First-principles data

The model's 42 O atoms bonded to three Hf in the amorphous HfO2 in a stack of HfO2/SiO2 on (001) Si0.75Ge0.25 coherently strained to silicon was studied in PBEsol on HSE06 geometries (remark: atoms' shifts narrowly missed their lab check; one small model of the interface; the alloy is an ordered stand-in; includes this model's interface dipole), where its mean initial-state O 1s binding-energy shift (relative to the mean line inside the amorphous SiO2 on the channel's upper face) equals -0.08 eV, its lowest initial-state O 1s binding-energy shift (relative to the mean line inside the amorphous SiO2 on the channel's upper face) equals -0.51 eV and its highest initial-state O 1s binding-energy shift (relative to the mean line inside the amorphous SiO2 on the channel's upper face) equals 0.45 eV.
The 12 O atoms (those within 4 Å of the defect) at an O vacancy (charge +2; the missing O was bonded to 1 In and 3 Zn; nearest metals Zn at 2.0 Å, In at 2.3 Å, Zn at 2.4 Å, Zn at 2.5 Å and In at 3.6 Å) in amorphous In-Ga-Zn oxide (In:Ga:Zn = 5:1:6) was studied in r²SCAN (remark: not checked against measurements; a learned potential made the glass; without the cell's charged background, about 0.2 eV higher per unit of positive charge), where its mean initial-state O 1s binding-energy shift (relative to the same atoms without the defect) equals 0.35 eV.
The 13 O atoms (those within 4 Å of the defect) at an O vacancy (charge 0; the missing O was bonded to 2 In and 2 Zn; nearest metals In at 1.7 Å, Zn at 2.1 Å, In at 2.2 Å, Zn at 2.6 Å and Ga at 3.2 Å) in In-Ga-Zn oxide (amorphous, 3:1:1 metal atomic ratio) was studied in r²SCAN (remark: not checked against measurements; a learned potential made the glass), where its mean initial-state O 1s binding-energy shift (relative to the same atoms without the defect) equals 0.12 eV.
Within PBEsol on HSE06 geometries, the model's 54 O atoms bonded to two Si in the amorphous Si4O5N2 in a stack of Si4O5N2/Si(001) stack (remark: atoms' shifts narrowly missed their lab check; one small model of the interface) is found to have a mean initial-state O 1s binding-energy shift (relative to the mean line inside the amorphous Si4O5N2) of -0.01 eV, a lowest initial-state O 1s binding-energy shift (relative to the mean line inside the amorphous Si4O5N2) of -0.43 eV and a highest initial-state O 1s binding-energy shift (relative to the mean line inside the amorphous Si4O5N2) of 0.47 eV.
The 18 O atoms (those within 4 Å of the defect) at an O vacancy holding two H (charge 0; as two H on metals; the missing O was bonded to 2 Ga and 2 Zn; nearest metals Zn at 1.8 Å, Ga at 2.0 Å, Ga at 2.1 Å, Zn at 2.3 Å and Ga at 3.3 Å) in amorphous Ga-Zn oxide (Ga:Zn = 5:1) was studied in r²SCAN (remark: not checked against measurements; a learned potential made the glass), where its mean initial-state O 1s binding-energy shift (relative to the same atoms without the defect) equals 0.00 eV.
Within r²SCAN, the 11 non-hydroxyl O atoms (those within 4 Å of the defect) at interstitial H (charge -1; as a hydroxyl; nearest metals Zn at 2.5 Å, Ga at 2.6 Å, Zn at 2.6 Å, Ga at 2.8 Å and In at 2.8 Å) in a-InGaZnO4 obtained at a quenching rate of 270 K ps⁻¹ (remark: not checked against measurements; a learned potential made the glass; it may ionize in a larger cell; metals trap two of the electrons, and in HSE06 such forms are almost never as stable as charge +1; without the cell's charged background, about 0.2 eV higher per unit of positive charge) is found to have a mean initial-state O 1s binding-energy shift (relative to the same atoms without the defect) of 0.08 eV.
The 12 non-hydroxyl O atoms (those within 4 Å of the defect) at interstitial H (charge +1; as a hydroxyl; nearest metals Zn at 2.5 Å, Zn at 2.7 Å, Ga at 2.8 Å, In at 2.8 Å and In at 2.9 Å) in In-Ga-Zn oxide (amorphous, 2:2:1 metal atomic ratio) was studied in r²SCAN (remark: not checked against measurements; a learned potential made the glass; without the cell's charged background, about 0.2 eV higher per unit of positive charge), where its mean initial-state O 1s binding-energy shift (relative to the same atoms without the defect) equals 0.16 eV.
Within PBEsol on HSE06 geometries, the model's 11 O atoms bonded to two Ga and one Zn in the amorphous InGa3Zn2O8 in a stack of a-Al2O3/a-InGa3Zn2O8 stack (remark: atoms' shifts narrowly missed their lab check; one small model of the interface) is found to have a mean initial-state O 1s binding-energy shift (relative to the mean line inside the amorphous InGa3Zn2O8) of -0.05 eV, a lowest initial-state O 1s binding-energy shift (relative to the mean line inside the amorphous InGa3Zn2O8) of -0.56 eV and a highest initial-state O 1s binding-energy shift (relative to the mean line inside the amorphous InGa3Zn2O8) of 0.77 eV.
The model's 4 O atoms bonded to two Hf in the monoclinic HfO2(010) in a stack of monoclinic HfO2(010) between TiN(001) electrodes was studied in PBEsol on r2SCAN geometries (remark: atoms' shifts narrowly missed their lab check; one small model of the interface; the stack has a lower, rebuilt form; the shift's zero is unsure by a few tenths of an eV), where its mean initial-state O 1s binding-energy shift (relative to the mean line 3 to 5.5 Å from the metal in the monoclinic HfO2(010)) equals -0.49 eV, its lowest initial-state O 1s binding-energy shift (relative to the mean line 3 to 5.5 Å from the metal in the monoclinic HfO2(010)) equals -1.00 eV and its highest initial-state O 1s binding-energy shift (relative to the mean line 3 to 5.5 Å from the metal in the monoclinic HfO2(010)) equals -0.15 eV.
Within r²SCAN, the 13 non-hydroxyl O atoms (those within 4 Å of the defect) at interstitial H (charge -1; as a hydroxyl; nearest metals Ga at 2.5 Å, In at 2.6 Å, Ga at 2.7 Å, In at 2.7 Å and In at 3.5 Å) in amorphous In-Ga mixed oxide with a molar In-to-Ga ratio of 1:2 (remark: not checked against measurements; a learned potential made the glass; metals trap two of the electrons, and in HSE06 such forms are almost never as stable as charge +1; includes a lasting rearrangement of the glass; without the cell's charged background, about 0.2 eV higher per unit of positive charge) is found to have a mean initial-state O 1s binding-energy shift (relative to the same atoms without the defect) of -0.04 eV.
The 17 non-hydroxyl O atoms (those within 4 Å of the defect) at an O vacancy holding two H (charge +2; as one H on metal and a hydroxyl; the missing O was bonded to 3 In; nearest metals In at 1.9 Å, In at 2.1 Å, In at 2.3 Å, In at 3.1 Å and Ga at 3.3 Å) in In-Ga-Zn oxide (amorphous, 2:1:1 metal atomic ratio) was studied in r²SCAN (remark: not checked against measurements; a learned potential made the glass; without the cell's charged background, about 0.2 eV higher per unit of positive charge), where its mean initial-state O 1s binding-energy shift (relative to the same atoms without the defect) equals 0.21 eV.
The 17 O atoms (those within 4 Å of the defect) at an O vacancy holding two H (charge 0; as two H on metals; the missing O was bonded to 1 Ga and 2 Zn; nearest metals Zn at 1.8 Å, Zn at 1.9 Å, Ga at 2.4 Å, Zn at 3.3 Å and Ga at 3.3 Å) in amorphous In-Ga-Zn oxide (In:Ga:Zn = 1:1:4) was studied in r²SCAN (remark: not checked against measurements; a learned potential made the glass), where its mean initial-state O 1s binding-energy shift (relative to the same atoms without the defect) equals 0.01 eV.
Within r²SCAN, the 15 O atoms (those within 4 Å of the defect) at an O vacancy holding one H (charge -1; as H on metal; the missing O was bonded to 1 In and 2 Ga; nearest metals Ga at 1.9 Å, Ga at 2.0 Å, In at 2.2 Å, In at 3.1 Å and Ga at 3.2 Å) in amorphous In-Ga mixed oxide with a molar In-to-Ga ratio of 1:1 (remark: not checked against measurements; a learned potential made the glass; it may ionize in a larger cell; metals trap two of the electrons, and in HSE06 such forms are almost never as stable as charge +1; without the cell's charged background, about 0.2 eV higher per unit of positive charge) is found to have a mean initial-state O 1s binding-energy shift (relative to the same atoms without the defect) of -0.02 eV.
Within r²SCAN, the 14 O atoms (those within 4 Å of the defect) at an O vacancy (charge 0; the missing O was bonded to 1 In and 3 Zn; nearest metals In at 1.7 Å, Zn at 2.0 Å, Zn at 2.3 Å, Zn at 2.5 Å and Zn at 3.4 Å) in In-Ga-Zn oxide (amorphous, 3:1:2 metal atomic ratio) (remark: not checked against measurements; a learned potential made the glass; it may ionize in a larger cell) is found to have a mean initial-state O 1s binding-energy shift (relative to the same atoms without the defect) of 0.11 eV.
The model's 8 O atoms bonded to two Hf and one W in the monoclinic HfO2(010) in a stack of metal-insulator-metal stack (monoclinic HfO2(010), W(110) electrodes, O excess of 5.6 atoms/nm²) was studied in PBEsol on r2SCAN geometries (remark: atoms' shifts narrowly missed their lab check; one small model of the interface; the shift's zero is unsure by a few tenths of an eV), where its mean initial-state O 1s binding-energy shift (relative to the mean line 3 to 5.5 Å from the metal in the monoclinic HfO2(010)) equals -0.08 eV, its lowest initial-state O 1s binding-energy shift (relative to the mean line 3 to 5.5 Å from the metal in the monoclinic HfO2(010)) equals -0.40 eV and its highest initial-state O 1s binding-energy shift (relative to the mean line 3 to 5.5 Å from the metal in the monoclinic HfO2(010)) equals 0.30 eV.
The 12 non-hydroxyl O atoms (those within 4 Å of the defect) at interstitial H (charge -1; as a hydroxyl; nearest metals Zn at 2.3 Å, In at 2.5 Å, In at 2.6 Å, In at 2.8 Å and In at 2.8 Å) in amorphous In-Zn mixed oxide with a molar In-to-Zn ratio of 1:1 was studied in r²SCAN (remark: not checked against measurements; a learned potential made the glass; metals trap two of the electrons, and in HSE06 such forms are almost never as stable as charge +1; includes a lasting rearrangement of the glass; without the cell's charged background, about 0.2 eV higher per unit of positive charge), where its mean initial-state O 1s binding-energy shift (relative to the same atoms without the defect) equals -0.22 eV.